Calculated properties

HgBe3S2Se2 (Pmm2, No. 25); GGA-PBEsol; volume 17.9 Å³ per atom
Mg2HgZnS4 (P3m1); MACE-MPA-0 (machine-learned potential); volume 23.4 Å³ per atom
Pb6CdSTe6 (R3m), -0.75% biaxial strain in the (0001) plane; HSE; volume 32.1 Å³ per atom
ZrAuZn4 (P6/mmm, No. 191), -0.8% biaxial strain in the (11-20) plane; PET-MAD-S 1.6 (machine-learned potential); volume 15.7 Å³ per atom